Co1 Ge1 Ni3 Si3 (Pm, monoclinic), (001) biaxial strain, ε = +2% / GGA-PBEsol / longest distance from Ge to its first shell of neighbours: 2.712 Å / strain normal to the (001) plane: -1.950 %
Lu2Pd2Sn (P4/mbm) / LDA (remark: doubtful: it includes the strain energy of another functional's geometry) / formation energy: -0.9 eV/atom